fcc Ir, +1.2% uniaxial strain parallel to [001] / r²SCAN / phonon-limited in-plane resistivity ρab at 300 K: 4.928 μΩ cm / ρc (phonon-limited, 300 K): 4.831 μΩ cm / electron-phonon coupling parameter: 0.440 / average distance an electron travels between collisions at 300 K: 8.221 nm; vs expt.: unstrained Ir (Fm-3m): electron–phonon coupling constant 0.33 (by McMillan's formula, from Tc and Debye temperature with mu* = 0.13); unstrained Ir (cubic, Fm-3m): resistivity 4.7 μΩ cm (273 K); unstrained Ir (fcc, Fm-3m): resistivity 5.3 μΩ cm (273 K)
Be (space group P63/mmc), -2.4% uniaxial strain along [0001] / r²SCAN (remark: doubtful) / phonon-limited in-plane resistivity ρab at 300 K: 2.768 μΩ cm; vs expt.: unstrained Be (P63/mmc): resistivity 3.12 μΩ cm (in the basal plane, 298 K)
NbTi2CN2 (space group I4/mmm), constrained to the Ti2HfCN2 lattice / PBEsol / phonon-limited in-plane resistivity ρab at 300 K: 20.36 μΩ cm / ρc (phonon-limited, 300 K): 35.25 μΩ cm / electron-phonon coupling parameter: 0.704 / average distance an electron travels between collisions at 300 K: 3.780 nm
body-centered cubic Mo, +1.6% isotropic strain within the (001) plane / PBEsol / phonon-limited in-plane resistivity ρab at 300 K: 5.952 μΩ cm / ρc (phonon-limited, 300 K): 5.787 μΩ cm / electron-phonon coupling parameter: 0.446 / average distance an electron travels between collisions at 300 K: 11.77 nm; vs expt.: unstrained Mo (Im-3m): resistivity 5 μΩ cm (bulk), resistivity 5.2 μΩ cm (bulk); unstrained Mo (bcc, Im-3m): electron–phonon coupling constant 0.41 (by McMillan's formula, from McMillan equation with mu* = 0.13)